RPBE + dilute-defect thermodynamics gives TiAl2 [Cmmm] (0.2 atomic percent excess aluminum, in the setting with a shorter than b) (remark: the same calculation in r2SCAN missed its lab check on diffusion in compounds; a lower path may exist; may not be converged with the cell's size) an effective activation energy at 300 °C of diffusion by the Ti interstitial, formation plus migration (along c) of 5.89 eV.